First-principles data

RPBE//rev-vdW-DF2 predicts that D022 Al3Ti has an energy of formation of -0.39 eV/atom. As measured, it has a formation enthalpy of -145.6 kJ/mol, or -0.3773 eV/atom (300 K). RPBE//rev-vdW-DF2 gives Rh5B4 [#194] (remark: not checked against measurements; has imaginary modes) an energy of formation of -0.38 eV/atom. rev-vdW-DF2 predicts that AlB2-type TiB2 [P6/mmm] (remark: not checked against measurements) has an energy of formation of -1.09 eV/atom. In the lab, it shows a formation enthalpy of -323.8 kJ/mol (298 K). RPBE//rev-vdW-DF2 gives η2-CuAl [#12] an energy of formation of -0.21 eV/atom. Measurements on CuAl (C2/m) find a formation enthalpy of -9.8 kcal/mol (298 K). RPBE//rev-vdW-DF2 gives WCl4 [#12] (remark: not checked against measurements; has imaginary modes) an energy of formation of -0.74 eV/atom. In experiments on WCl4 (C2/m), the formation enthalpy is -106 kcal/mol (298 K). RPBE//rev-vdW-DF2 gives Rh2Zn11 [I-43m] (remark: not checked against measurements) an energy of formation of -0.24 eV/atom. PBEsol on rescaled r2SCAN geometries gives VN [#187] an energy of formation of -1.38 eV/atom. Measurements on VN (face centred cubic, Fm-3m) find a formation enthalpy of -218 kJ/mol. rev-vdW-DF2 predicts that Ti3O5 [#12] (remark: not checked against measurements) has an energy of formation of -3.13 eV/atom. In experiments on Ti3O5 (C2/m), the formation enthalpy is -587.65 kcal/mol (298 K).